r2SCAN+rVV10 gives a C atom (in C4H11OSi; bonded to 3 H and Si; one of 2 alike) of the adsorbed product of the step O-H* + SiMe3(OEt) → O-SiMe2(OEt)* + CH4 on α-cristobalite SiO2 (101) with silanol number αOH = 4.9 nm⁻² (single silanols) (coverage 0.61 per nm²) (remark: the product may have lower forms) a bond length C-H of 1.09 Å, a bond length C-Si of 1.84 Å and a height above the adsorbate-free surface's top heavy atom of 2.3 Å.